| Formula | System | Method | Remark | IR intensity per cell summed over both in-plane directions [km/mol] |
|---|---|---|---|---|
| α-cristobalite SiO2(101) slab bearing 4.9 single silanols (≡Si-OH) per square nanometer of surface | band of the Si-O stretch of OH bonded to Si (mixed with the motion of the slab's own bonds; 2 modes per cell) at the reacting site before the step O-HfCl3* + tBuOH → O-HfCl2(OtBu)* + HCl (earlier: HfCl4 binds at O-H and loses Cl as HCl), supercell cross-section 1.6 nm² | DFT-PBEsol | not checked against measurements; rough, from few k-points | 160 |